bare TiN(100) slab, Mo(CO)6 adsorbed on a full inhibitor layer of (dimethylamino)dimethyl(octyl)silane (bound by SiMe2(nOct)(NMe2) → SiC12H28N* + ½ H2; 1.1 per nm²), 1.78 nm² cell, gas at 10 Pa
functional: transition-state theory on optB88-vdW//r²SCAN+rVV10
remark: not checked against measurements; with estimated vibrations
log10 θ_eq of the intact molecule at 250 °C, neglecting reactions: -5.0

amorphous SiO2 with 4.1 OH per nm², MoO2Cl2 adsorbed on a full inhibitor layer of (dimethylamino)dimethyl(octyl)silane (bound by SiMe2(nOct)(NMe2) + H* → SiC10H23* + C2H7N; 2.8 per nm²), 1.45 nm² cell, gas at 10 Pa
functional: transition-state theory on r²SCAN+rVV10
remark: not checked against measurements; one patch of a glass that a learned potential made; the slab has a lower form; with estimated vibrations
log10 θ_eq of the intact molecule at 400 °C, neglecting reactions: -8.3

bare (0001) face of ruthenium, bis(cyclopentadienyl)dimethylhafnium adsorbed on a full inhibitor layer of aniline (bound by aniline → C6H6N* + ½ H2; 1.9 per nm²), 1.57 nm² cell, gas at 10 Pa
functional: transition-state theory on optB88-vdW//r²SCAN+rVV10
remark: not checked against measurements; with estimated vibrations
log10 θ_eq of the intact molecule at 250 °C, neglecting reactions: -5.8

O-precovered W(110) (θ = 0.5 ML, threefold hollows, 2×1 structure), Mo(CO)6 adsorbed, 1.13 nm² cell, gas at 10 Pa
functional: transition-state theory on rev-vdW-DF2//r²SCAN+rVV10
remark: not checked against measurements; a bond of the adsorbed molecule is much longer than in the gas
log10 θ_eq of the intact molecule at 250 °C, neglecting reactions: -8.2

amorphous Si3N4, surface groups: 4.3 NH2/nm² + 4.3 NH/nm², bis(ethylcyclopentadienyl)ruthenium adsorbed on a full inhibitor layer of phenol (bound by phenol → C6H5O* + H*; 1.7 per nm²), less one molecule per cell,, 1.16 nm² cell, gas at 10 Pa
functional: transition-state theory on optB88-vdW//r²SCAN+rVV10
remark: not checked against measurements; one patch of a glass that a learned potential made; the slab has a lower form; with estimated vibrations
log10 θ_eq of the intact molecule at 250 °C, neglecting reactions: -0.8

bare (110) face of molybdenum, dicarbonyl(cyclopentadienyl)cobalt adsorbed, 1.12 nm² cell, gas at 10 Pa
functional: transition-state theory on optB88-vdW//r²SCAN+rVV10
remark: not checked against measurements; a structure isn't fully relaxed; the adsorbed molecule has a nearly broken bond
log10 θ_eq of the intact molecule at 250 °C, neglecting reactions: 0.0

amorphous HfO2 with 6.7 OH per nm², tetrakis(dimethylamido)hafnium adsorbed on a full inhibitor layer of octylphosphonic acid (bound by OctPO3H2 + OH* → PC8H17O3* + H* + H2O; 5.0 per nm²), less one molecule per cell,, 1.19 nm² cell, gas at 10 Pa
functional: transition-state theory on optB88-vdW//r²SCAN+rVV10
remark: not checked against measurements; one patch of a glass that a learned potential made; the reference layer relaxed to a lower form; with estimated vibrations
log10 θ_eq of the intact molecule at 250 °C, neglecting reactions: -5.9

bare Cu(111), SiH3(NSi2H6) adsorbed on a full inhibitor layer of aniline (bound by aniline → C6H6N* + ½ H2; 5.4 per nm²), less one molecule per cell,, 1.48 nm² cell, gas at 10 Pa
functional: transition-state theory on optB88-vdW//r²SCAN+rVV10
remark: not checked against measurements; with estimated vibrations
log10 θ_eq of the intact molecule at 250 °C, neglecting reactions: -7.9

bare NiAl(110) slab, HfCl4 adsorbed on a full inhibitor layer of butanethiol (bound by BuSH → C4H9S* + ½ H2; 6.5 per nm²), less one molecule per cell,, 0.92 nm² cell, gas at 10 Pa
functional: transition-state theory on optB88-vdW//r²SCAN+rVV10
remark: not checked against measurements; the reference layer relaxed to a lower form; with estimated vibrations
log10 θ_eq of the intact molecule at 250 °C, neglecting reactions: -8.2

a-InGaZnO4 (6.9 OH/nm²), (cyclopentadienyl)tris(dimethylamido)hafnium adsorbed, 1.16 nm² cell, gas at 10 Pa
functional: transition-state theory on r²SCAN+rVV10
remark: not checked against measurements; one patch of a glass that a learned potential made; the slab has a lower form
log10 θ_eq of the intact molecule at 250 °C, neglecting reactions: 0.0

bare Pt(111), tris(acetylacetonato)ruthenium adsorbed, 1.67 nm² cell, gas at 10 Pa
functional: transition-state theory on r²SCAN+rVV10
remark: its electronic state is in doubt; the adsorbed molecule has a nearly broken bond
log10 θ_eq of the intact molecule at 250 °C, neglecting reactions: 0.0

Si0.5Ge0.5(100)-(2×1), with one H on each dimer atom, SiH3Cl adsorbed, 1.22 nm² cell, gas at 10 Pa
functional: transition-state theory on rev-vdW-DF2//r²SCAN+rVV10
remark: not checked against measurements; one random arrangement of the alloy
log10 θ_eq of the intact molecule at 250 °C, neglecting reactions: -9.2

unpassivated a-Al2O3 slab without adsorbates, HfCl4 adsorbed on a full inhibitor layer of aniline (bound by aniline → C6H6N* + H*; 2.7 per nm²), 1.11 nm² cell, gas at 10 Pa
functional: transition-state theory on HSE06-D3(BJ)//r²SCAN+rVV10
remark: not checked against measurements; one patch of a glass that a learned potential made; with estimated vibrations
log10 θ_eq of the intact molecule at 250 °C, neglecting reactions: -1.0